With HSE06 on r2SCAN geometries, we obtain for an O atom (bonded to 2 In, 1 Ga and 1 Zn; 3.61 Å from the defect) at an O vacancy (charge 0; the missing O was bonded to 2 In and 2 Zn; nearest metals In at 1.6 Å, In at 1.9 Å, Zn at 2.4 Å, Zn at 3.1 Å and Ga at 3.6 Å) in amorphous InGaZnO4 of low density (5.53 g/cm³) (remark: such values missed their lab check; a learned potential made the glass) a ¹⁷O C_Q of 2.22 MHz.

Calculations on the band of the antisymmetric C-H stretch of CH2 bonded to C and N (mixed with the symmetric C-H stretch of CH3 bonded to C; 2 modes per cell) at the reacting site after the step O-H* + O-Hf(NEtMe)3* → (O)2Hf(NEtMe)2* + HNEtMe (earlier: Hf(NEtMe)4 binds at O-H and loses NEtMe as HNEtMe) on amorphous SiO2 with a surface OH density of 4.1 nm⁻² (cell covering 1.5 square nanometres) with r2SCAN+rVV10 (remark: not checked against measurements; one small patch, and a learned potential made the glass; the product may have lower forms) yield an IR intensity per cell with the field normal to the surface of 5.8 km/mol.